Simulation summary

Formula	Space group	Functional	Result
Sr2Au	Fm-3m, No. 225	N12	elastic constant C44 1.46 GPa; Poisson's ratio (Hill average) 0.396
ordered IrIn0.5Ga0.5	P4/mmm, No. 123	MACE-MPA-0 (machine-learned potential)	elastic constant C44 63.55 GPa; Poisson's ratio (Hill average) 0.358; longitudinal speed of sound in a polycrystal 4.428 km/s; transverse speed of sound in a polycrystal 2.082 km/s; elastic Debye temperature 279.1 K
ScCoRhSi2	I-4m2, No. 119	SevenNet-l3i5 (machine-learned potential)	elastic constant C44 47.54 GPa; Poisson's ratio (Hill average) 0.354; longitudinal speed of sound in a polycrystal 6.144 km/s; transverse speed of sound in a polycrystal 2.919 km/s; elastic Debye temperature 398.5 K
Cd6SeTe5	P-4m2, No. 115	PET-OMat-S (machine-learned potential)	elastic constant C44 19.40 GPa; Poisson's ratio (Hill average) 0.328; longitudinal speed of sound in a polycrystal 3.140 km/s; transverse speed of sound in a polycrystal 1.588 km/s; elastic Debye temperature 161.7 K